Relaxed structures from a DFT study of the aqueous cleavage of the Ge-N bond of GeF3-NH2 (a cluster model of the oxidised surface of a nitride of Ge) by HF2⁻; 3 further explicit waters

They can include metastable forms and fragments. Learned potentials proposed many of the starting structures.

The reactants' complex (5 F, 1 Ge, 9 H, 1 N and 3 O atoms, charge -1, singlet), relaxed in B3LYP-D4 in a continuum of water:
19
pbc="F F F"
F -0.034 -2.298 1.771
Ge 1.281 -1.441 0.99
F 2.699 -2.304 1.511
F 1.312 0.051 1.884
N 1.24 -1.179 -0.776
F -1.285 -0.109 -1.583
F -0.658 2.075 -1.317
O -2.383 -0.609 0.843
O -1.492 2.041 1.36
O 2.081 1.617 -1.313
H 1.588 -1.991 -1.295
H 0.299 -0.91 -1.115
H -0.976 1.007 -1.469
H -1.154 2.188 0.454
H -2.005 -0.526 -0.062
H -1.826 1.119 1.322
H -1.841 -1.287 1.277
H 2.012 0.653 -1.162
H 1.143 1.9 -1.32

The products' complex (5 F, 1 Ge, 9 H, 1 N and 3 O atoms, charge -1, singlet), relaxed in B3LYP-D4 in a continuum of water:
19
pbc="F F F"
F 1.436 -2.959 -1.078
Ge -0.003 -1.867 -0.741
F -0.384 -1.885 -2.533
F -1.091 -3.324 -0.485
N -0.998 1.729 0.563
F 1.068 -0.377 -1.013
F -1.482 -0.745 -0.532
O 0.747 0.527 2.418
O 0.773 2.223 -1.644
O 0.399 -1.762 1.069
H 0.911 1.254 -1.545
H -1.396 0.851 0.177
H -0.448 2.178 -0.195
H -0.351 1.456 1.339
H 1.677 0.78 2.313
H 0.339 2.327 -2.504
H -1.735 2.354 0.901
H -0.12 -2.42 1.556
H 0.658 -0.34 1.933

An intermediate (5 F, 1 Ge, 9 H, 1 N and 3 O atoms, charge -1, singlet), relaxed in B3LYP-D4 in a continuum of water:
19
pbc="F F F"
F -0.854 -0.885 -0.876
Ge -1.835 0.012 0.403
F -2.763 0.923 1.683
F -1.359 1.609 -0.396
N -0.192 0.171 1.544
F -3.307 -0.096 -0.647
F -2.22 -1.579 1.208
O 2.357 0.278 0.056
O 1.023 2.047 -1.634
O 1.489 -2.236 -0.88
H 0.696 0.214 1.005
H -0.243 1.016 2.12
H 0.586 -1.851 -0.86
H 2.198 -0.623 -0.3
H 1.973 0.886 -0.617
H 0.957 1.753 -2.556
H 0.131 1.894 -1.255
H -0.127 -0.627 2.183
H 1.49 -2.905 -0.179

An intermediate (5 F, 1 Ge, 9 H, 1 N and 3 O atoms, charge -1, singlet), relaxed in B3LYP-D4 in a continuum of water:
19
pbc="F F F"
F -1.199 -2.272 0.04
Ge 0.355 -1.594 0.723
F 0.422 -2.985 1.837
F 1.781 -0.872 1.619
N 1.16 -1.432 -0.909
F -2.088 1.419 -1.771
F -2.716 0.501 0.263
O 0.582 2.066 1.056
O -0.643 -0.153 1.37
O 0.679 1.335 -1.547
H 2.176 -1.516 -0.87
H 0.785 -2.068 -1.614
H -2.387 1.008 -0.858
H -0.112 0.733 1.365
H 0.723 1.903 0.082
H -1.556 0.057 0.895
H 1.469 2.112 1.446
H 0.852 0.371 -1.405
H -0.284 1.386 -1.722

An intermediate (5 F, 1 Ge, 9 H, 1 N and 3 O atoms, charge -1, singlet), relaxed in B3LYP-D4 in a continuum of water:
19
pbc="F F F"
F -1.103 -2.201 -0.168
Ge 0.177 -1.508 0.975
F 0.031 -3.003 1.947
F 1.449 -0.927 2.176
N 1.372 -1.324 -0.446
F -2.763 0.599 -0.391
F -1.417 0.955 -2.23
O 0.545 2.169 0.951
O -0.872 -0.13 1.446
O 0.922 1.041 -1.377
H 2.346 -1.396 -0.144
H 1.204 -2.018 -1.179
H -2.154 0.765 -1.248
H -0.018 1.415 1.259
H -0.041 2.942 0.94
H -1.622 -0.01 0.82
H 0.826 1.586 -0.526
H 1.141 0.037 -1.026
H -0.023 1.007 -1.777

An intermediate (5 F, 1 Ge, 9 H, 1 N and 3 O atoms, charge -1, singlet), relaxed in B3LYP-D4 in a continuum of water:
19
pbc="F F F"
F -0.195 -3.28 1.292
Ge -0.136 -1.497 1.15
F 0.018 -1.756 -0.717
F -0.275 -1.383 2.984
N 1.46 -0.567 1.148
F 0.812 2.378 -1.618
F -2.716 0.265 -1.506
O 0.986 2.064 0.74
O -0.505 0.179 -2.447
O -1.723 -0.697 0.991
H -0.15 -0.541 -1.872
H 2.075 -0.853 0.384
H 1.962 -0.664 2.033
H 0.879 2.25 -0.577
H 1.15 1.073 0.92
H 0.14 2.275 1.168
H -1.787 0.274 -1.949
H -1.99 -0.512 0.07
H -0.006 0.991 -2.194

An intermediate (5 F, 1 Ge, 9 H, 1 N and 3 O atoms, charge -1, singlet), relaxed in B3LYP-D4 in a continuum of water:
19
pbc="F F F"
F -1.052 -2.185 -0.223
Ge 0.122 -1.489 0.995
F 0.022 -3.009 1.908
F 1.426 -0.928 2.143
N 1.417 -1.352 -0.447
F -2.771 0.564 -0.288
F -1.641 0.932 -2.241
O 0.543 2.251 1.048
O -0.896 -0.098 1.411
O 0.943 1.172 -1.495
H 2.382 -1.416 -0.106
H 1.27 -2.075 -1.161
H -2.205 0.752 -1.289
H -0.012 1.47 1.283
H -0.064 3.006 1.068
H -1.648 0.048 0.773
H 0.853 1.66 -0.643
H 1.292 -0.406 -0.91
H 0.018 1.102 -1.827

An intermediate (5 F, 1 Ge, 9 H, 1 N and 3 O atoms, charge -1, singlet), relaxed in B3LYP-D4 in a continuum of water:
19
pbc="F F F"
F -0.069 1.309 -2.495
Ge 0.079 1.646 -0.707
F -0.962 3.134 -0.826
F 1.564 2.681 -0.978
N 1.344 0.08 -0.543
F 0.236 1.871 1.125
F -1.749 -1.632 -1.293
O 0.042 -2.321 0.636
O -0.176 -0.402 2.702
O -1.444 0.558 -0.429
H 2.153 0.34 0.029
H 0.917 -0.759 -0.115
H 1.698 -0.19 -1.466
H 0.44 -3.204 0.616
H -0.645 -2.313 -0.063
H -0.008 0.42 2.202
H -0.112 -1.109 2.028
H -1.699 0.541 0.507
H -1.608 -0.648 -0.93

An intermediate (5 F, 1 Ge, 9 H, 1 N and 3 O atoms, charge -1, singlet), relaxed in B3LYP-D4 in a continuum of water:
19
pbc="F F F"
F -1.311 0.744 0.977
Ge -0.462 1.97 -0.049
F 0.44 2.511 1.383
F -2.007 2.745 -0.41
N 0.204 0.57 -1.159
F 1.765 -1.01 0.175
F 0.401 3.223 -1.031
O -0.105 -2.811 0.205
O 1.972 0.252 2.472
O -1.685 -1.508 -1.615
H -0.568 -0.084 -1.43
H 0.65 0.935 -2.007
H 0.913 -0.039 -0.618
H -0.479 -2.836 1.099
H 0.638 -2.144 0.25
H 1.906 -0.242 1.613
H 1.488 1.076 2.3
H -2.55 -1.309 -1.226
H -1.21 -2.043 -0.928

An intermediate (5 F, 1 Ge, 9 H, 1 N and 3 O atoms, charge -1, singlet), relaxed in B3LYP-D4 in a continuum of water:
19
pbc="F F F"
F -0.389 1.074 -2.431
Ge 0.091 1.677 -0.778
F -1.046 3.087 -0.919
F 1.45 2.676 -1.483
N 1.416 0.157 -0.64
F 0.553 2.168 0.921
F -1.858 -1.494 -1.005
O 0.135 -2.298 0.474
O -0.729 -0.512 2.367
O -1.318 0.598 -0.033
H 2.209 0.435 -0.054
H 1.021 -0.71 -0.239
H 1.787 -0.074 -1.566
H 0.347 -3.242 0.465
H -0.646 -2.172 -0.13
H 0.017 -0.09 2.82
H -0.334 -1.261 1.861
H -1.128 0.341 0.911
H -1.58 -0.36 -0.541

An intermediate (5 F, 1 Ge, 9 H, 1 N and 3 O atoms, charge -1, singlet), relaxed in B3LYP-D4 in a continuum of water:
19
pbc="F F F"
F -1.296 3.223 0.51
Ge -0.686 1.57 0.291
F -1.053 1.226 2.066
F 1.041 1.427 0.675
N -1.644 0.122 -0.285
F -0.202 2.022 -1.44
F 1.576 -2.179 1.033
O -0.047 -1.177 3.073
O 1.471 0.161 -2.581
O 0.342 -1.713 -0.954
H -2.092 0.28 -1.19
H -2.341 -0.192 0.392
H 1.052 -1.968 0.147
H -0.395 -0.331 2.732
H 0.535 -1.509 2.362
H 2.386 0.395 -2.362
H 0.93 0.902 -2.233
H -0.431 -1.141 -0.674
H 0.854 -1.118 -1.562
